Simulation summary

Calculations on ScSiSe3 (space group R-3) (+1.5% biaxial strain in the (0001) plane) with r2SCAN+D3(BJ) yield a strain energy E$_{s}$ of 4.090 meV/atom and a mean in-plane normal stress in the tension-positive convention of 1.837 GPa.

Calculations on CuNi$_{2}$AuIn$_{2}$ (space group #65) (uniaxially strained by +3% along [001]) with PET-OMAD-S (machine-learned potential) yield a strain energy E$_{s}$ of 7.460 meV/atom and an applied uniaxial stress (σ > 0 for tension) of 4.671 GPa.

With MACE-MPA-0 (machine-learned potential), we obtain for ZnTe (space group P6422) (-1% biaxial strain in the (10-10) plane) a strain energy E$_{s}$ of 1.602 meV/atom and a mean in-plane normal stress in the tension-positive convention of -0.976 GPa.

Calculations on ScTe$_{2}$ (space group #71) (uniaxially strained by +1.5% along [010]) with SevenNet-l3i5 (machine-learned potential) yield a strain energy E$_{s}$ of 1.996 meV/atom and an applied uniaxial stress (σ > 0 for tension) of 1.515 GPa.

With r2SCAN+D3(BJ), we obtain for Li2TeCl6 (space group P-31m) (+1.5% uniaxial strain along [1-100]) a strain energy E$_{s}$ of 0.616 meV/atom and an applied uniaxial stress (σ > 0 for tension) of 0.614 GPa.

Calculations on SrAuAs (space group #187) (+0.8% biaxial strain parallel to (0001)) with DFT-r2SCAN yield a strain energy E$_{s}$ of 1.802 meV/atom and a mean in-plane normal stress in the tension-positive convention of 1.496 GPa.

With CHGNet 0.3.0 (machine-learned potential), we obtain for ε-Bi$_{2}$O$_{3}$ (space group #56) (-1.2% biaxial strain parallel to (001)) (remark: doubtful: it relaxed to a cell whose proportions differ from the given one's by over 8%) a strain energy E$_{s}$ of 1.104 meV/atom and a mean in-plane normal stress in the tension-positive convention of -0.772 GPa.

With DFT-r2SCAN, we obtain for La$_{2}$AsPO$_{8}$ (space group #82) (+2% uniaxial deformation along [100], cell otherwise fixed) a strain energy E$_{s}$ of 3.088 meV/atom and an applied uniaxial stress (σ > 0 for tension) of 4.178 GPa.

Calculations on keatite (SiO$_{2}$) (shear strain of +1.2% between the [001] and [110] directions) with Vashishta (force field) yield a strain energy E$_{s}$ of -0.757 meV/atom and a τ of 0.102 GPa.

With SevenNet-0 (machine-learned potential), we obtain for YAgSn (space group #186) (+2.4% biaxial strain parallel to (0001)) a strain energy E$_{s}$ of 10.12 meV/atom and a mean in-plane normal stress in the tension-positive convention of 2.654 GPa.

With SevenNet-0 (machine-learned potential), we obtain for NbC (space group #187) (uniaxially strained by -0.8% along [0001]) a strain energy E$_{s}$ of 1.116 meV/atom and an applied uniaxial stress (σ > 0 for tension) of -3.751 GPa.

Calculations on In$_{2}$Al$_{5}$As$_{4}$Sb$_{3}$ (space group #160) (uniaxially strained by +1.5% along [0001]) with DFT-r2SCAN yield a strain energy E$_{s}$ of 2.087 meV/atom and an applied uniaxial stress (σ > 0 for tension) of 1.633 GPa.